gaseous CH2Cl, name: chloromethyl radical / binary-encounter-Bethe (BEB) theory on Hartree-Fock orbitals with an ωB97M-V threshold (remark: not checked against measurements) / E(σ_max) for electron-impact ionization 72 eV
isolated H atom on suspended pristine monolayer h-BN, where it lands / rev-vdW-DF2 on r2SCAN+rVV10 geometries / net magnetic moment 1 μB
amorphous InZnO_x (In/Zn = 1/2), Zn atom (bonded to 4 O at 1.89 to 2.17 Å), defect-free, quenched sample 2 / HSE06 on r2SCAN geometries (remark: such values missed their lab check; a learned potential made the glass) / QCC C_Q for Zn-67 26.8 MHz
titanium mononitride (TiN) (Fm3̄m), random distribution of H on the N sublattice, 5.8 per 100 lattice sites, or 12% of the N sites / GGA-PBEsol / typical H–H NN distance 2.99 Å / typical shortest H–N distance for each H atom 2.93 Å / typical shortest H–Ti distance for each H atom 2.07 Å / typical N–N NN distance 2.96 Å / typical shortest N–Ti distance for each N atom 2.06 Å / typical Ti–Ti NN distance 2.90 Å
AlHMe2 adsorbed on fluorinated monoclinic HfO2(-111), with 18.3 F per nm², coverage 0.76 per nm², intact / r2SCAN+rVV10 (remark: the surface is metastable, as it has a lower form; at best metastable, as a reacted form is lower in r2SCAN+rVV10; a bond of the surface opens) / surface distortion energy 0.85 eV / energy cost of distorting the adsorbate from its free geometry to its adsorbed geometry 0.51 eV / interaction energy of adsorbate and substrate frozen in their adsorbed geometries -3.14 eV / nonlocal dispersion contribution to the adsorption energy -0.33 eV
HCl/H:4H-SiC(0001), with each top-layer Si bonded to a single H, coverage 1.02 per nm², intact / r2SCAN+rVV10 (remark: not checked against measurements) / ΔE_ads (negative means binding) -0.11 eV
loss of one F atom from adsorbed SiFI to the Ni/Si-terminated NiSi(111) surface, leaving SiI* and F* / RPBE//rev-vdW-DF2 (remark: not checked against measurements; the surface itself rearranges; an adsorbate has partly split) / reaction energy E_rxn, non-interacting separate adsorbates -0.89 eV
gaseous SbH2(iPr), name: dihydrido(isopropyl)antimony / binary-encounter-Bethe (BEB) theory on Hartree-Fock orbitals with an ωB97M-V threshold (remark: not checked against measurements) / electron-impact TICS at 70 eV 13.6 Å² / electron-impact TICS at 100 eV 12.8 Å² / electron-impact TICS at 200 eV 9.76 Å² / electron-impact TICS at 500 eV 5.54 Å² / electron-impact TICS at 1000 eV 3.31 Å²